Simulation summary

We ran r2SCAN+rVV10 on a Fe monomer on Cu(110) and found that its distance to the nearest Cu atom (at the easiest hop's saddle) is 2.33 Å, its height above the clean surface's outermost atom (at the easiest hop's saddle) is 1.09 Å, its Bader charge (at the easiest hop's saddle) is 0.37 e and its magnitude of its Hirshfeld spin moment (at the easiest hop's saddle) is 3.38 μB.